r2SCAN+rVV10 gives RbAgPbCl6 (space group P312) a Pb–Cl nearest-neighbor distance of 2.55 Å, an Ag–Cl nearest-neighbor distance of 2.72 Å and a Rb–Cl nearest-neighbor distance of 3.23 Å.
r2SCAN+rVV10 predicts that Rb2SrNpTe4 (space group P2/m) has a Np–Te nearest-neighbor distance of 3.04 Å, a Sr–Te nearest-neighbor distance of 3.29 Å and a Rb–Te nearest-neighbor distance of 3.56 Å.
r2SCAN+U gives Ca8Fe5W3O24 (space group P-1) a W–O nearest-neighbor distance of 1.91 Å, a Fe–O nearest-neighbor distance of 1.94 Å and a Ca–O nearest-neighbor distance of 2.27 Å.
r²SCAN predicts that Zr5ZnGe3 (space group P6_3/mcm) has a Zr–Zn nearest-neighbor distance of 2.70 Å, a Zr–Ge nearest-neighbor distance of 2.82 Å and a smallest zirconium–zirconium separation d_min of 2.85 Å.
r2SCAN+U predicts that Ni3O2(BO3) (space group Pbam) has a B–O nearest-neighbor distance of 1.37 Å and a Ni–O nearest-neighbor distance of 1.93 Å.
r²SCAN predicts that Mn6Ge2N (space group P-4m2) has a Mn–N nearest-neighbor distance of 1.98 Å and a Mn–Ge nearest-neighbor distance of 2.65 Å.
r²SCAN predicts that MgHfNb2N4 (space group P2/m) has a Mg–N nearest-neighbor distance of 2.16 Å, a Hf–N nearest-neighbor distance of 2.20 Å and a Nb–N nearest-neighbor distance of 2.20 Å.
r²SCAN gives LaPtSiN (space group P4/nmm) a Si–N nearest-neighbor distance of 1.73 Å, a La–N nearest-neighbor distance of 2.43 Å and a Pt–Si nearest-neighbor distance of 2.43 Å.
r2SCAN+rVV10 predicts that Na2GeBr4 (space group Pbam) has a Ge–Br nearest-neighbor distance of 2.79 Å and a Na–Br nearest-neighbor distance of 2.94 Å.
r²SCAN gives La3IrGa3Ge2 (space group P-62m) an Ir–Ga nearest-neighbor distance of 2.70 Å, a Ga–Ge nearest-neighbor distance of 2.95 Å and a La–Ir nearest-neighbor distance of 2.98 Å.
r²SCAN gives YMgCuIn (space group F-43m) a Mg–Cu nearest-neighbor distance of 3.01 Å, an Y–Cu nearest-neighbor distance of 3.01 Å and an Y–In nearest-neighbor distance of 3.01 Å.
r²SCAN gives SrCuAuSi2 (space group I-4m2) a smallest silicon–silicon separation d_min of 2.40 Å, an Au–Si nearest-neighbor distance of 2.52 Å, a Cu–Si nearest-neighbor distance of 2.52 Å and a Sr–Si nearest-neighbor distance of 3.26 Å.
r²SCAN gives SnAs2O7 (space group P21/c) an As–O nearest-neighbor distance of 1.66 Å and a Sn–O nearest-neighbor distance of 2.03 Å.
r²SCAN gives BaCaMgSn2 (space group I-4m2) a smallest tin–tin separation d_min of 2.90 Å, a Ca–Sn nearest-neighbor distance of 3.09 Å, a Mg–Sn nearest-neighbor distance of 3.09 Å and a Ba–Sn nearest-neighbor distance of 3.86 Å.
r2SCAN+rVV10 gives C21H15N3O (space group P-1) a C–H nearest-neighbor distance of 1.08 Å, a C–N nearest-neighbor distance of 1.30 Å, a C–O nearest-neighbor distance of 1.36 Å and a smallest carbon–carbon separation d_min of 1.37 Å.
r2SCAN+U+rVV10 gives NiSnCl6 (space group P-31c) a Ni–Cl nearest-neighbor distance of 2.41 Å and a Sn–Cl nearest-neighbor distance of 2.45 Å.
r²SCAN gives MgZr3Fe8 (space group R3m) a smallest iron–iron separation d_min of 2.48 Å, a Zr–Fe nearest-neighbor distance of 2.89 Å and a Mg–Fe nearest-neighbor distance of 2.90 Å.
r²SCAN gives Pd4SnSb (space group Pnma) a Pd–Sn nearest-neighbor distance of 2.62 Å and a Pd–Sb nearest-neighbor distance of 2.65 Å.
r²SCAN gives K2BaNpF8 (space group I-4m2) a Np–F nearest-neighbor distance of 2.29 Å, a Ba–F nearest-neighbor distance of 2.66 Å and a K–F nearest-neighbor distance of 2.68 Å.
r²SCAN gives Mg14CrAl (space group Amm2) a Mg–Al nearest-neighbor distance of 3.04 Å, a Mg–Cr nearest-neighbor distance of 3.04 Å and a smallest magnesium–magnesium separation d_min of 3.07 Å.
r²SCAN predicts that Sc8Ga2Ge (space group C2/m) has a Sc–Ga nearest-neighbor distance of 2.77 Å and a Sc–Ge nearest-neighbor distance of 2.78 Å.
r²SCAN predicts that MoPd12Au3 (space group P4/mmm) has a Mo–Pd nearest-neighbor distance of 2.71 Å, a smallest palladium–palladium separation d_min of 2.71 Å and a Pd–Au nearest-neighbor distance of 2.79 Å.
r²SCAN gives Sr2CuO2F (space group R-3m) a Cu–O nearest-neighbor distance of 1.80 Å, a Sr–O nearest-neighbor distance of 2.38 Å and a Sr–F nearest-neighbor distance of 2.78 Å.
r²SCAN predicts that Y2HfCo2 (space group Immm) has a smallest cobalt–cobalt separation d_min of 2.29 Å, a Hf–Co nearest-neighbor distance of 2.56 Å and an Y–Co nearest-neighbor distance of 2.92 Å.
r2SCAN+rVV10 gives RbKGeSe2S (space group C2/m) a Ge–Se nearest-neighbor distance of 2.29 Å, a Ge–S nearest-neighbor distance of 2.30 Å, a K–Se nearest-neighbor distance of 3.21 Å and a Rb–Se nearest-neighbor distance of 3.45 Å.
r²SCAN gives NbRhZn (space group P6_3/mmc) a Rh–Zn nearest-neighbor distance of 2.54 Å and a smallest niobium–niobium separation d_min of 2.66 Å.
r²SCAN gives SrCaZn3 (space group Cmcm) a smallest zinc–zinc separation d_min of 2.60 Å, a Ca–Zn nearest-neighbor distance of 3.10 Å and a Sr–Zn nearest-neighbor distance of 3.34 Å.
r2SCAN+rVV10 gives Ba2In3Bi5 (space group Ibam) an In–Bi nearest-neighbor distance of 2.91 Å and a Ba–Bi nearest-neighbor distance of 3.73 Å.
r²SCAN predicts that Y3Ir2Si2 (space group Pbcm) has an Ir–Si nearest-neighbor distance of 2.43 Å, an Y–Ir nearest-neighbor distance of 2.87 Å and an Y–Si nearest-neighbor distance of 2.93 Å.
r2SCAN+rVV10 predicts that TlBaTaS4 (space group Pnma) has a Ta–S nearest-neighbor distance of 2.25 Å, a Ba–S nearest-neighbor distance of 3.18 Å and a Tl–S nearest-neighbor distance of 3.25 Å.
r2SCAN+rVV10 predicts that BaAg2SiTe2S2 (space group C2) has a Si–S nearest-neighbor distance of 2.11 Å, a Si–Te nearest-neighbor distance of 2.53 Å, an Ag–Te nearest-neighbor distance of 2.68 Å, an Ag–S nearest-neighbor distance of 2.70 Å and a Ba–S nearest-neighbor distance of 3.28 Å.
r²SCAN predicts that VFeAu (space group I4mm) has a V–Fe nearest-neighbor distance of 2.54 Å and a Fe–Au nearest-neighbor distance of 2.73 Å.